Simulation summary

DFT-LDA predicts that CdGeO4Rb2 [I-4, no. 82] has a calculated band gap of 2.28 eV.